Calculated properties

At the vdW-DF3-opt2 level, Hf2Ta2Te3SSe4 (Cm) shows an electronic DOS in a window of about ±0.4 eV centered on the Fermi energy of 0.435 states/eV per atom.

According to HSE06, Sb_Si in La₄SiAs₂Se (P2/m) (1 in 4) (remark: doubtful: it includes the strain energy of another functional's geometry) has a substitution energy E_sub of -1.7 eV.

At the AM05 level, NiAs-type SnCu (P63/mmc) shows an electronic DOS in a window of about ±0.4 eV centered on the Fermi energy of 0.318 states/eV per atom.

As measured, bulk CdS (phase not stated) has a band gap of 2.4 eV (bulk macrocrystals). According to HSE06, a (110)-oriented surface of CdS (P4₂/mnm) (12.5 Å film) has a calculated band gap Eg of 0.2 eV.

At the PBEsol level, a (10-10)-oriented surface of Zn₃Se₂Te (P6₃mc) (3.5 Å film) shows an E_vac − E_VBM of 5.3 eV.

At the MS-B86bl level, BaSrPtZn (R3m) shows an electronic DOS in a window of about ±0.4 eV centered on the Fermi energy of 0.719 states/eV per atom.

At the PBEsol level, a (010)-oriented surface of USi (Pnma) (3.5 Å film) shows an E_vac − EF of 4.5 eV.

According to LDA, Sb₈TeSe₂ (C2/m) has a calculated band gap Eg of 0.0 eV.

At the r²SCAN+D3(BJ)+SOC level, a (0001)-oriented surface of Ag₃In (P6₃/mmc) (9.5 Å film) shows a surface energy σ of 1.1 J/m2.

According to PBEsol, W_Pt (site 3 of 3) in tetragonal Pt₃Al (P4/mbm) (1 in 24) has a substitution energy E_sub of 1.2 eV.

According to HSE06, a (010)-oriented surface of CdSnAsSb (Cc) (9.0 Å film) (remark: doubtful: it includes the strain energy of another functional's geometry) has a surface energy σ of 0.5 J/m2.

According to PBEsol, HfZrAg2 (P4mm) has an electronic DOS in a window of about ±0.2 eV centered on the Fermi energy of 0.538 states/eV per atom and a Fermi velocity averaged over the Fermi surface of 4.791 10⁵ m/s.

According to r2SCAN, the (100) surface of InGa4P2As3 (I-4m2) (8.0 Å film) has an E_vac − E_CBM of 4.0 eV.

At the MACE-MPA-0 (machine-learned potential) level, SrAl₅Ga (P4mm) shows an average volume per atom of 22 Å^3/atom.

According to HSE06, Al₅P₄As (Cm) has a calculated direct band gap of 2.498 eV.

According to r²SCAN+SOC, a neutral Si interstitial in Ca2Pt3PdSi4 (C222) (30-atom cell) has an electronic DOS in a window of about ±0.4 eV centered on the Fermi energy of 0.348 states/eV per atom.

At the PBEsol level, Li₈Pb₃ (C2/m) shows an electronic DOS in a window of about ±0.4 eV centered on the Fermi energy of 0.235 states/eV per atom.

At the r2SCAN level, Vac_Al⁰ (12-fold site) in ScCoAl₅ (P4/mmm) (28-atom cell) shows a mean outward displacement of first-shell atoms from the defect site of -0.002 Å and a largest atomic shift in the host crystal of 0.027 Å.

At the PBEsol level, a (100)-oriented slab of RuZn₃ (about 7 Å thick) shows an a of 3.723 Å, a b-axis lattice constant of 15.31 Å, an avg. NN distance rNN of 2.543 Å and a vertical height h between the lowest and highest atoms of 5.974 Å.

According to optPBE-vdW, Be substituting for Ni in L12 PtNi3 (Pm-3m) (1 in 24) has an electronic DOS in a window of about ±0.4 eV centered on the Fermi energy of 1.502 states/eV per atom, a spin polarization near the Fermi level of -41.60 %, a total magnetic moment per cell of 15.74 μB and a largest on-site spin moment of 0.668 μB.

According to r²SCAN+SOC, Y₄RuPt₃ (P4/mmm) has an electronic DOS in a window of about ±0.2 eV centered on the Fermi energy of 0.413 states/eV per atom.

According to HSE06, a (11-20)-oriented surface of Li₂TeF₆ (P-31m) (10.1 Å film) (remark: doubtful: it includes the strain energy of another functional's geometry) has a surface energy σ of 0.0 J/m2.

According to rev-vdW-DF2, a (100)-oriented surface of Pd₈SnAs₂ (P-1) (4.5 Å film) has an E_vac − EF of 4.9 eV.

At the optPBE-vdW level, a neutral Sb-on-Ga antisite (site 5 of 8) in Ga8PAs4Sb3 (Cm) (32-atom cell) shows a calculated energy gap between occupied and unoccupied states of 0.000 eV.